DFT results

compound	symmetry	case	method	remark	result
Fe-Al-Zn compound Fe₉AlZn₂	P3̄m1, trigonal	-	r2SCAN+rVV10	-	mean atomic volume 12 Å³ per atom
Ag₂Ba₂SeTeH₂	P4mm, tetragonal	-	HSE06 hybrid DFT	-	formation energy -0.9 eV per atom
potassium scandium telluride KScTe₂	P3̄m1, trigonal	-	r2SCAN meta-GGA	doubtful	average electron effective mass 0.79 mₑ
barium yttrium copper selenide BaYCuSe₃	Cmcm, orthorhombic	-	HSE06 hybrid DFT	-	calculated E_gap 1.8 eV
molybdenum aluminum boride MoAlB₄	P6/mmm, hexagonal	ε_[11̄00] = -2.4%, uniaxial	HSE06 hybrid DFT	-	calculated E_gap 0.0 eV
potassium barium indium bromide KBa₂InBr₆	R3, rhombohedral	-	r2SCAN meta-GGA	-	average electron effective mass 1.25 mₑ
MoCs₂OI₅	I4mm, tetragonal	-	PBEsol+U	not the ground state	largest on-site spin moment 1.003 Bohr magnetons
CdZn2Te3	Cmc21	-	HSE06 hybrid DFT	-	calculated direct band gap 1.929 eV
RbYO2	R-3m	on the lattice of RbLaO2	DFT (PBEsol)	-	calculated E_gap 3.0 eV
Nb-Rh-Pt compound Nb₃Rh₂Pt	P4/mmm, tetragonal	-	DFT (PBEsol)	-	formation energy -0.5 eV per atom
calcium strontium tin oxide Ca₂SrSn₂O₇	I4/mmm, tetragonal	-	DFT (PBEsol)	-	softest optical mode frequency at q = 0 (negative if unstable) -94.47 cm-1; average high-frequency dielectric constant 4.096; polarization-averaged long-wavelength refractive index 2.024; linear birefringence (e-ray index minus o-ray index) 0.021
Sc-La-Pt-Al compound ScLaPt₂Al₂	P3̄m1, trigonal	-	SevenNet-l3i5 (machine-learned potential)	-	formation energy -1.1 eV per atom
Pd-Au-Sn compound Pd₂AuSn₂	P3m1, trigonal	3 GPa	DFT (PBEsol)	-	mean density of states in a window of roughly ±0.2 eV centred on E_F 0.357 states/eV per atom
Hf2Ta3VC6	P3m1	-	PET-OMAD-S (machine-learned potential)	-	bulk modulus 280 GPa
La-Ni-Au compound La₃Ni₂Au₂	C2/m, monoclinic	-	r2SCAN meta-GGA	-	mean atomic volume 24 Å³ per atom
YSc4AlN6	P-3m1	-	r2SCAN meta-GGA	-	calculated direct band gap 1.401 eV
tantalum aluminum carbide Ta₃AlC	Cmcm, orthorhombic	-	r2SCAN meta-GGA	-	mean atomic volume 15 Å³ per atom
Au2GaAlSe4	I-42m	-	r2SCAN meta-GGA	-	volumetric mass density 6.848 g/cm3; ⟨d_NN⟩ 2.473 angstrom; unit-cell parameter a 5.641 angstrom; c 12.29 angstrom; mean bond length between the Au site and its 4 nearest neighbours 2.601 angstrom
Y-Pt-Pd compound Y₄Pt₃Pd	P4/mmm, tetragonal	-	HISS	-	mean atomic volume 21 Å³ per atom
SnGe5Se5Te	P3m1	-	LDA+SOC	-	mean atomic volume 23 Å³ per atom
Hg₃NBr₃	Pm, monoclinic	-	r2SCAN meta-GGA	-	average electron effective mass 0.18 mₑ
Al₂ZnSeTe₃	P1, triclinic	-	DFT-LDA	doubtful	average electron effective mass 0.20 mₑ
Ta-W compound TaW₇	P4/mmm, tetragonal	-	EAM (force field)	-	mean atomic volume 16 Å³ per atom
cadmium mercury thallium chloride Cd₃HgTl₄Cl₄	I4̄2m, tetragonal	(001) biaxial strain, ε_∥ = +2.4%, ε_⊥ = 0	r2SCAN meta-GGA	doubtful	mean density of states in a window of roughly ±0.4 eV centred on E_F 0.090 states/eV per atom